Calculations on a Fe_Mo center in Ti3MoSi4 (Pmmm, orthorhombic) (under -1.5% of biaxial strain in the (010) plane (on the ordered crystal's own axes), 1 in 4) with r2SCAN yield a ΔE_sub of 0.50 eV.
With PET-MAD-S 1.6 (machine-learned potential), we obtain for a Li_Mg center (site 2 of 2) in Mg2CdZn3O6 (Cm, monoclinic) (1 in 6) a ΔE_sub of 3.09 eV.
With PBEsol, we obtain for As substituting for Te in CdHgSTe (R3m) (1 in 7) a ΔE_sub of 1.14 eV.
With SevenNet-l3i5+D3(BJ) (machine-learned potential), we obtain for a Cl_O center (next to 5 Mg and 1 Zn) in ordered Mg0.8Zn0.2O (C2/m, monoclinic) (1 in 15) a ΔE_sub of 4.90 eV.
Calculations on Ga substituting for Si (site 1 of 3) in SnSiGe2 (Pm) (1 in 6) with revTPSS (remark: doubtful: it includes the strain energy of another functional's geometry) yield a ΔE_sub of -0.09 eV.
With MACE-MPA-0 (machine-learned potential), we obtain for a Pt_Zn center in Zn2C (Pnnm, orthorhombic) (1 in 16) a ΔE_sub of -0.35 eV.
Calculations on an As_P center (next to 3 Al and 1 P) in ordered Ga0.5Al0.5P (R3m, rhombohedral) (1 in 14) with PBE+D3 (remark: doubtful: it includes the strain energy of another functional's geometry) yield a ΔE_sub of 0.38 eV.
Calculations on vanadium incorporated on the Zr sublattice in ZrMoS3Te (P3m1, trigonal) (1 in 4) with PBE+D3(BJ) yield a ΔE_sub of 0.87 eV.
Calculations on a Sc_Nb center in NbSF2 (P4/mmm, tetragonal) (1 in 8) with PET-OMAD-S (machine-learned potential) yield a ΔE_sub of -3.46 eV.
With SevenNet-0 (machine-learned potential), we obtain for As substituting for Si in CsCl-type RuSi (Pm-3m) (1 in 16) a ΔE_sub of 1.44 eV.
With PBEsol, we obtain for Bi substituting for Si in Ge5Si (P21) (1 in 4) (remark: doubtful) a ΔE_sub of 1.04 eV.
With PET-OMAD-S+D3(BJ) (machine-learned potential), we obtain for an As_P center in zinc-blende aluminium phosphide (F-43m, cubic) (1 in 27) a ΔE_sub of 0.34 eV.
With r2SCAN, we obtain for a Sb_Sn center in Cu3Sn (P63/mmc, hexagonal) (1 in 6) (remark: doubtful) a ΔE_sub of 0.25 eV.
With r2SCAN, we obtain for a Ge_Sb center (site 3 of 5) in ordered Ga0.8Al0.2Sb (Cm, monoclinic) (1 in 15) (remark: doubtful: it includes the strain energy of another functional's geometry) a ΔE_sub of 0.59 eV.
Calculations on a Sb_Ge center (site 1 of 2) in ordered Ge2.5Si0.5N4 (I-4, tetragonal) (1 in 10) with MACE-MPA-0 (machine-learned potential) yield a ΔE_sub of 2.14 eV.
With LDA, we obtain for a Cl_S center (site 7 of 7) in ordered SnS1.75Se0.25 (P3m1, trigonal) (1 in 21) (remark: doubtful: it includes the strain energy of another functional's geometry) a ΔE_sub of -0.29 eV.
With SevenNet-0 (machine-learned potential), we obtain for Si substituting for B in KBBF (KBe2BO3F2) (R32) (1 in 4) a ΔE_sub of 1.85 eV.
With PBEsol, we obtain for a Ge_Si center (site 2 of 2) in ordered Sn0.25Si0.75O2 (C2, monoclinic) (1 in 6) a ΔE_sub of 3.69 eV.
With PBE, we obtain for a Zn_Al center in chalcopyrite silver aluminium selenide (I-42d, tetragonal) (1 in 8) a ΔE_sub of 1.44 eV.
With r2SCAN+rVV10, we obtain for a Sc_Al center in zinc-blende aluminum nitride (1 in 27) (remark: doubtful: it includes the strain energy of another functional's geometry) a ΔE_sub of 0.46 eV.
Calculations on an Al_Si center in diamond cubic silicon (Fd-3m, cubic) (1 in 54) with r2SCAN (remark: doubtful) yield a ΔE_sub of 1.00 eV.
With PET-OMat-S (machine-learned potential), we obtain for a Bi_Zr center (site 2 of 2) in ordered Hf0.25Zr0.75O2 (Pmm2, orthorhombic) (1 in 6) a ΔE_sub of 7.91 eV.
Calculations on Zr substituting for Hf (site 5 of 5) in Hf7TiC4N4 (Pmm2) (1 in 14) with WC (remark: doubtful: it includes the strain energy of another functional's geometry) yield a ΔE_sub of 0.12 eV.
Calculations on a Sb_Sn center in ZrSnSSe3 (P3m1, trigonal) (1 in 4) with MACE-MPA-0+D3(BJ) (machine-learned potential) yield a ΔE_sub of 0.60 eV.